Calculated properties

HISS gives an Ag3ZnIn3(0001) slab (No. 194) (film thickness 11.1 Å) (remark: doubtful: it includes the strain energy of another functional's geometry) a surface energy of 0.75 J/m2.
SevenNet-l3i5 (machine-learned potential) gives a Nb4Pt(100) slab (No. 69) (film thickness 6.9 Å) a surface energy of 1.90 J/m2.
r2SCAN meta-GGA predicts that a Li2CaBr4(110) slab (No. 12) (film thickness 4.0 Å) has a surface energy of 0.23 J/m2.
BEEF-vdW gives a MgHfAs2(11-20) slab (No. 160) (film thickness 5.7 Å) (remark: doubtful: it includes the strain energy of another functional's geometry) a surface energy of 1.11 J/m2.
DFT (PBEsol) gives a HfRh6Al5(010) slab (No. 65) (film thickness 18.9 Å) a surface energy of 1.98 J/m2.
MACE-MPA-0 (machine-learned potential) gives the (11-20) surface of Mg2NiO3 (P-3m1) (6.0 Å film) a surface energy of 1.96 J/m2.
WC gives a cubic potassium germanium fluoride(110) slab (film thickness 11.6 Å) (remark: doubtful: it includes the strain energy of another functional's geometry) a surface energy of 0.20 J/m2.
DFT (PBEsol) predicts that the (10-10) surface of Mo2CrRuN4 (P-3m1) (9.7 Å film) (remark: doubtful: the reference from which the result counts may be unsound) has a surface energy of 1.88 J/m2.